gaseous GeMe3F was studied in PBE0-D3(BJ), where its dipole moment equals 2.69 D, its HOMO energy equals -8.43 eV, its calculated HOMO-LUMO gap equals 8.08 eV, its zero-point energy equals 294.0 kJ/mol, its standard entropy at 298 K equals 372 J/(mol K) and its harmonic wavenumber of the strongest infrared band equals 845 cm-1. Within PBE0-D3(BJ), gaseous CH3CHNC(CH3)NC(CH2)CH3 is found to have a dipole moment of 1.24 D, a HOMO energy of -6.37 eV, a calculated HOMO-LUMO gap of 5.40 eV, a zero-point energy of 469.9 kJ/mol and a standard entropy at 298 K of 425 J/(mol K). the Li + Ca system (two neutral atoms in free space) (lowest electronic state found, positive if the Ca end is positive) was studied in scalar-relativistic r2SCAN, where its dipole moment (1.3 Å apart) equals 4.18 D, its dipole moment (1.4 Å apart) equals 3.93 D, its dipole moment (1.5 Å apart) equals 3.66 D, its dipole moment (1.6 Å apart) equals 3.46 D, its dipole moment (1.8 Å apart) equals 0.40 D and its dipole moment (2 Å apart) equals 0.04 D. gaseous MgCl(SH) was studied in PBE0-D3(BJ), where its dipole moment equals 0.87 D, its HOMO energy equals -7.47 eV, its calculated HOMO-LUMO gap equals 5.79 eV, its zero-point energy equals 26.0 kJ/mol, its standard entropy at 298 K equals 301 J/(mol K) and its harmonic wavenumber of the strongest infrared band equals 592 cm-1. gaseous AlH(N(CH3)2)2 was studied in ωB97X-D3(BJ), where its dipole moment equals 0.94 D. Within PBE0-D3(BJ), gaseous YCl3 is found to have a dipole moment of 0.02 D, a HOMO energy of -9.13 eV, a calculated HOMO-LUMO gap of 6.29 eV, a zero-point energy of 7.8 kJ/mol, a standard entropy at 298 K of 340 J/(mol K) and a harmonic wavenumber of the strongest infrared band of 384 cm-1. Within ωB97M-V without VV10//ωB97X-D3(BJ), gaseous InH2(NMe2) (name: (dimethylamido)dihydridoindium) is found to have a dipole moment of 0.07 D. Within ωB97X-D3(BJ), gaseous Ru(CH3NC(CH3)NCH2)(Me-amd)(CO)2 (Me-amd: N,N'-dimethylacetamidinate) is found to have a dipole moment of 3.60 D. gaseous TiOCl (name: chlorooxotitanium) was studied in ωB97M-V without VV10//ωB97X-D3(BJ), where its dipole moment equals 4.46 D. gaseous ZnH(vinyl) (name: hydrido(vinyl)zinc) was studied in ωB97M-V without VV10//ωB97X-D3(BJ), where its dipole moment equals 0.39 D. Within ωB97M-V without VV10//ωB97X-D3(BJ), gaseous ZrCl2 (name: zirconium dichloride) is found to have a dipole moment of 1.78 D. Within ωB97M-V without VV10//ωB97X-D3(BJ), gaseous Zn(OAc) (name: (acetato)zinc) is found to have a dipole moment of 0.38 D. Within scalar-relativistic r2SCAN, the Be + Re system (two neutral atoms in free space) (lowest electronic state found, positive if the Re end is positive) is found to have a dipole moment (1 Å apart) of 2.58 D, a dipole moment (1.1 Å apart) of -0.52 D, a dipole moment (1.2 Å apart) of 0.38 D, a dipole moment (1.3 Å apart) of 0.82 D, a dipole moment (1.4 Å apart) of 0.82 D and a dipole moment (1.5 Å apart) of 0.60 D. Within ωB97M-V without VV10//ωB97X-D3(BJ), gaseous TaO2(OH) (name: hydroxodioxotantalum) is found to have a dipole moment of 5.54 D. Within rev-vdW-DF2, gaseous Mg2(iPr-amd)4 (from the crystal with space group C2/c, 2 formula units per primitive cell) is found to have a dipole moment of 0.15 D, a mean Mg-N bond length of 2.108 Å and a mean bridged Mg-Mg distance of 3.091 Å. gaseous WF5 was studied in ωB97X-D3(BJ), where its dipole moment equals 0.72 D. Within ωB97M-V without VV10//ωB97X-D3(BJ), gaseous [Cu(iPr-amd)]2 (name: (N,N'-diisopropylacetamidinato)copper dimer) is found to have a dipole moment of 0.00 D. Within PBE0-D3(BJ), gaseous RhCp(CO)(NCMe) (NCMe: acetonitrile) is found to have a dipole moment of 5.48 D, a HOMO energy of -4.82 eV, a calculated HOMO-LUMO gap of 4.25 eV, a zero-point energy of 366.4 kJ/mol, a standard entropy at 298 K of 463 J/(mol K) and a harmonic wavenumber of the strongest infrared band of 2061 cm-1. Within rev-vdW-DF2, gaseous Al2(C6H11O)2Cl4 (C6H11O has SMILES [O-]C1CCCCC1) (from the crystal with space group P-1, 1 formula unit per primitive cell) is found to have a dipole moment of 0.00 D, a lowest harmonic wavenumber of 21 cm-1, a mean Al-Cl bond length of 2.110 Å and a mean Al-O bond length of 1.829 Å. the Ti + Mo system (two neutral atoms in free space) (lowest electronic state found, positive if the Mo end is positive) was studied in scalar-relativistic r2SCAN, where its dipole moment (1.2 Å apart) equals 0.19 D, its dipole moment (1.3 Å apart) equals -0.31 D, its dipole moment (1.4 Å apart) equals -0.74 D, its dipole moment (1.5 Å apart) equals -1.08 D, its dipole moment (1.6 Å apart) equals -1.24 D and its dipole moment (1.8 Å apart) equals -0.45 D. gaseous Si5H12 (name: neopentasilane) was studied in ωB97M-V without VV10//ωB97X-D3(BJ), where its dipole moment equals 0.01 D. Within PBE0-D3(BJ), gaseous Hf(OMe)4(AsH3) is found to have a dipole moment of 0.55 D, a HOMO energy of -7.47 eV, a calculated HOMO-LUMO gap of 7.04 eV, a zero-point energy of 493.4 kJ/mol, a standard entropy at 298 K of 646 J/(mol K) and a harmonic wavenumber of the strongest infrared band of 1226 cm-1. Within PBE0-D3(BJ), gaseous BH2(NHMe) is found to have a dipole moment of 2.03 D, a HOMO energy of -7.89 eV, a calculated HOMO-LUMO gap of 7.72 eV, a zero-point energy of 201.6 kJ/mol, a standard entropy at 298 K of 268 J/(mol K) and a harmonic wavenumber of the strongest infrared band of 2649 cm-1. gaseous InBr3(py) (name: tribromo(pyridine)indium) was studied in ωB97M-V without VV10//ωB97X-D3(BJ), where its dipole moment equals 8.44 D.